First-principles data

formula; space group; case; theory; remark; result
Ba₄Rh₆O₁₉; I23; -; r2SCAN; -; formation enthalpy -1.46 eV per atom
ScSe; P63/mmc; -; r2SCAN; -; K_0 89 GPa
nitrogen trifluoride (110) surface; I4̄3d; -; r²SCAN+rVV10; -; IP 8.88 eV
Pt₄TeSe₃; P3m1; -; vdW-DF3-opt2; -; volume per atom 21.3 Å^3/atom
InSb2SeS3Cl; P2/m; -; r²SCAN+rVV10; -; volume per atom 23.3 Å^3/atom
Nd2BiO2; Cmce; (112) surface; r²SCAN+rVV10; -; surface energy σ 1.05 J/m2
Mn₃Fe₃Ge₂; P6̄m2; -; r2SCAN; -; "largest local moment 3.56 μB; saturation magnetisation μ_0M_s 1.20 T; unsigned degree of spin polarisation at E_F 26 %; magnetic energy difference ΔE = E_other − E_FM (lowest-energy other order) -12 meV per magnetic atom"
Ba₂SrC₆F₅; P6₃/mmc; -; r2SCAN; -; volume per atom 13.2 Å^3/atom
CdSb2Se2S2; R-3m; -; r²SCAN+D4; -; "mass per unit volume 5.57 g/cc; E_hull (compound itself excluded from the hull) 34 meV/atom"
Ca₂NbO₄ (011) surface; Pbam; -; r2SCAN; -; surface energy σ 0.96 J/m2
AgIn (221) surface; Pm3̄m; -; r²SCAN+rVV10; perhaps lowered by a distortion; surface energy σ 0.54 J/m2
K₂Mg₃Te₄; Pm; -; r²SCAN+rVV10; -; "mass per unit volume 3.57 g/cc; E_hull (compound itself excluded from the hull) 6 meV/atom; cohesive energy of the solid 3.07 eV per atom"